Q: What does r²SCAN give for Li2GeIrO6 (Pnn2)?
A: The energetic preference for ferromagnetism over the lowest-lying alternative ordering is -83 meV per magnetic atom.

Q: What does AMSET (on r²SCAN's bands) give for tetragonal ordered Cd₀.₅Zn₀.₅Te (I-42d) (light: sun, lifetime: 1, gap: HSE06, bands: semilocal)?
A: The electron mobility (μe) of the cell's absorber is 686.3 cm2/V·s and the hole mobility in the cell is 58.7 cm2/V·s.

Q: What does r²SCAN give for tetragonal TiNb₂Fe₂Co₂Zn (P-4m2)?
A: The ρ is 8.11 g/cm3, the E_hull (compound itself excluded from the hull) is 122 meV per atom, the E_coh is 4.82 eV/atom and the D(EF) is 0.50 per eV per atom.

Q: What does r²SCAN give for the (100) surface of KNaAg2(NO3)2F2 (Imm2)?
A: The γ_surf is 0.2 J m-2.

Task: estimate the r²SCAN result for rhombohedral ordered Sr₀.₆Ca₀.₄O (R-3m).
Answer: computed bandgap 3.7 eV

Task: estimate the r²SCAN+rVV10 result for tetragonal CdZn₂BAs₄ (I-42m).
Answer: total magnetic moment per atom 0.0 μ_B/atom

Q: What does r²SCAN give for tetragonal lanthanum dialuminide (LaAl₂) (I4₁/amd)?
A: The shear modulus G is 37 GPa and the E-modulus is 94 GPa.

Q: What does r²SCAN give for orthorhombic Li₅AlS₄ (Pnma)?
A: The total magnetic moment per atom is 0.0 μ_B/atom.

Q: What does r²SCAN give for trigonal BaTa₃Zn₅ (P-3m1)?
A: The mean atomic volume is 21 Å3/atom.

Q: What does r²SCAN give for the tetragonal MnAl₄N₅ (120) surface (I-4)?
A: The γ_surf is 2.1 J m-2.

Task: estimate the HSE result for hexagonal VBN₂ (P6₃mc).
Answer: computed lowest direct bandgap 1.77 eV

Task: estimate the r²SCAN result for monoclinic CsAgI₂ (C2/c).
Answer: mean atomic volume 45 Å3/atom